VF<sub>4</sub>, substitutional oxygen on the fluorine site (1-fold site) in a sheet, 12.5% O doping by LDA -> relative variation of the area per atom 1.983 %